First-principles data

Task: estimate the r²SCAN-D4/SMD//B3LYP-D4 result for aqueous-phase scission of the gallium–nitrogen bond in GaCl2(H2O)-NHGa(OH)2(H2O) (a molecular model for GaN) by H3PO4 (microsolvated by 3 extra waters, 1 mol/L etchant, metal binds the entering ligand first) (remark: this method missed its lab check; includes the metal's uptake of water; the metal may hold too few waters; forms with a further bridge, which can be much lower, were left out).
Answer: ΔG_RC relative to isolated reactants (T = 25 °C) -16.0 kJ mol⁻¹, G(TS1) − G(separated reactants) for Ga–O formation at 25 °C 0.5 kJ mol⁻¹, intermediate free energy referenced to the free reactants (bond not yet broken, entering group other than water bonded to the metal, 25 °C) -29.2 kJ mol⁻¹, Gibbs free energy of TS2 (Ga–N bond cleavage) relative to the separated reactants at 25 °C 30.0 kJ mol⁻¹ and relative Gibbs energy of the post-reaction complex (25 °C, separated reactants as zero) -61.6 kJ mol⁻¹

Q: What does r²SCAN-D4/SMD//B3LYP-D4 give for the oxidation of In(OH)2(H2O)-PH2 (cluster representation of InP) at its In–P bond by the aqueous H2O2/H3O⁺ system (3 additional explicit water molecules, 1 M preassociated etchant, stepwise oxidation) (remark: this method missed its lab check; includes the metal's uptake of water; the metal may hold too few waters)?
A: The ΔG_RC relative to isolated reactants (T = 25 °C) is -68.6 kJ mol⁻¹, the ΔG_TS1 relative to infinitely separated reactants (P-O made, O-O broken, 2 H transferred), 25 °C is -8.2 kJ mol⁻¹ and the Gibbs energy of the third transition state relative to the separated reactants (In-O forms and In-P breaks, 25 °C) is -338.6 kJ/mol.